ordered Hf0.5Zr0.5O2 in Pc, hafnium vacancy neighboring tungsten incorporated on the hafnium sublattice (V_Hf–W_Hf), polar orthorhombic phase, Hf and Zr in alternate (001) planes, charge -3, spin 1/2, about C1 symmetry, nucleus: W with 7 O at 1.82 to 2.32 Å, part of the defect and with the most spin; DD-PBE0 on HSE06 geometries; net spin within the atom's Voronoi cell 0.731 electrons